When Cu2 Ga1 In1 S4 in I-4 is calculated with DFT-r2SCAN, the lowest optical phonon at the zone centre (negative if imaginary) is 75.95 cm⁻¹, the mean lattice thermal conductivity at 300 K is 7.864 W/(m K), the lattice thermal conductivity across the c axis at 300 K is 7.821 W/(m K), the lattice thermal conductivity along the c axis at 300 K is 7.952 W/(m K) and the mean lattice thermal conductivity at 300 K with a single isotope of each element is 7.898 W/(m K).
When Cd3 Sn1 Te4 in I-42m is calculated with DFT (LDA), the theoretical band gap is 0.5 eV.